First-principles data

Within r²SCAN, ScHfPTe [R3m] is found to have a field gradient Vzz (Sc) of 0.67 ×10²¹ V/m², a field gradient's asymmetry (Sc) of 0.00, a quadrupole coupling size (Sc) of 3.57 MHz, a highest NQR line (Sc) of 0.765 MHz, a field gradient Vzz (Hf) of 0.82 ×10²¹ V/m² and a field gradient's asymmetry (Hf) of 0.00.
Within HSE06, LaAg2IrO6 [P21/c] is found to have a calculated least direct gap of 0.26 eV.